Compound & Space group & Functional & Result \\
\hline
Ba$_8$RhPt$_3$ & R-3m, #166 & r2SCAN+rVV10 & mean Ba Bader volume 43.8 Å³; mean Rh Bader volume 41.8 Å³; mean Pt Bader volume 43.2 Å³ \\
Y$_3$GeSe$_2$ & Immm, #71 & r²SCAN & mean Y Bader volume 16.1 Å³; mean Ge Bader volume 34.8 Å³; mean Se Bader volume 32.3 Å³ \\
YMnCoSi2 & I-4m2 & r²SCAN & mean Y Bader volume 14.4 Å³; mean Mn Bader volume 12.6 Å³; mean Co Bader volume 14.3 Å³; mean Si Bader volume 17.8 Å³ \\
Au$_4$ZnSn & P2/m, #10 & r²SCAN & mean Au Bader volume 20.1 Å³; mean Zn Bader volume 12.1 Å³; mean Sn Bader volume 17.5 Å³ \\
CoNi$_2$Pt$_8$ & C2/m, #12 & r²SCAN & mean Co Bader volume 9.7 Å³; mean Ni Bader volume 10.0 Å³; mean Pt Bader volume 15.9 Å³ \\
CsCuCdS$_2$ & Cmme, #67 & r2SCAN+rVV10 & mean Cs Bader volume 36.2 Å³; mean Cu Bader volume 17.9 Å³; mean Cd Bader volume 18.6 Å³; mean S Bader volume 29.3 Å³ \\
La2Ni16Ga & R3m & r²SCAN & mean La Bader volume 18.9 Å³; mean Ni Bader volume 12.2 Å³; mean Ga Bader volume 11.9 Å³ \\
CuH$_{10}$C$_{10}$P$_2$O$_2$I & C2, #5 & r2SCAN+rVV10 & mean Cu Bader volume 15.7 Å³; mean H Bader volume 5.9 Å³; mean C Bader volume 12.1 Å³; mean P Bader volume 18.2 Å³; mean O Bader volume 18.2 Å³; mean I Bader volume 45.5 Å³ \\
LaCoPdAs$_2$ & P4/nmm, #129 & r²SCAN & mean La Bader volume 20.3 Å³; mean Co Bader volume 12.7 Å³; mean Pd Bader volume 18.2 Å³; mean As Bader volume 19.1 Å³ \\
Sr$_2$Cu$_4$SnAs$_3$ & P-4m2, #115 & r²SCAN & mean Sr Bader volume 18.2 Å³; mean Cu Bader volume 15.3 Å³; mean Sn Bader volume 23.7 Å³; mean As Bader volume 24.2 Å³ \\
NaTl2CuTe2 & Ibam & r2SCAN+rVV10 & mean Na Bader volume 9.4 Å³; mean Tl Bader volume 33.6 Å³; mean Cu Bader volume 15.3 Å³; mean Te Bader volume 40.2 Å³ \\
Na$_2$LaCeSe$_4$ & P2/m, #10 & r2SCAN+rVV10 & mean Na Bader volume 9.9 Å³; mean La Bader volume 21.9 Å³; mean Ce Bader volume 21.3 Å³; mean Se Bader volume 39.7 Å³ \\
NaCa$_2$LaS$_4$ & P2/m, #10 & r²SCAN & mean Na Bader volume 9.3 Å³; mean Ca Bader volume 13.5 Å³; mean La Bader volume 21.1 Å³; mean S Bader volume 33.9 Å³ \\
FrCu$_2$BrCl$_2$ & P2$_1$/m, #11 & r2SCAN+rVV10 & mean Fr Bader volume 40.5 Å³; mean Cu Bader volume 13.6 Å³; mean Br Bader volume 30.2 Å³; mean Cl Bader volume 29.7 Å³ \\
YInI$_6$ & C2, #5 & r2SCAN+rVV10 & mean Y Bader volume 15.8 Å³; mean In Bader volume 17.6 Å³; mean I Bader volume 48.7 Å³ \\
PuB6 & Pm-3m & r²SCAN & mean Pu Bader volume 19.7 Å³; mean B Bader volume 8.3 Å³ \\
V$_{12}$Co$_3$Ni & Pmmm, #47 & r²SCAN & mean V Bader volume 11.1 Å³; mean Co Bader volume 16.1 Å³; mean Ni Bader volume 15.8 Å³ \\
HfMn4In & F-43m & r²SCAN & mean Hf Bader volume 16.0 Å³; mean Mn Bader volume 15.0 Å³; mean In Bader volume 20.6 Å³ \\
HfWO$_4$ & Cmmm, #65 & r2SCAN+U & mean Hf Bader volume 10.0 Å³; mean W Bader volume 11.3 Å³; mean O Bader volume 13.0 Å³ \\
FeCu2Zn & P4mm & r²SCAN & mean Fe Bader volume 11.9 Å³; mean Cu Bader volume 12.0 Å³; mean Zn Bader volume 12.3 Å³ \\
Nb$_{12}$IrAu$_3$ & Pmmm, #47 & r²SCAN & mean Nb Bader volume 15.8 Å³; mean Ir Bader volume 23.6 Å³; mean Au Bader volume 22.8 Å³ \\
Li2PbCdO4 & I-42m & r²SCAN & mean Li Bader volume 3.0 Å³; mean Pb Bader volume 16.9 Å³; mean Cd Bader volume 16.2 Å³; mean O Bader volume 15.4 Å³ \\
Sr$_2$BiGaO$_6$ & I4/m, #87 & r²SCAN & mean Sr Bader volume 16.1 Å³; mean Bi Bader volume 11.9 Å³; mean Ga Bader volume 6.9 Å³; mean O Bader volume 13.2 Å³ \\
In$_3$TaO$_7$ & P-1, #2 & r²SCAN & mean In Bader volume 12.0 Å³; mean Ta Bader volume 8.9 Å³; mean O Bader volume 13.0 Å³ \\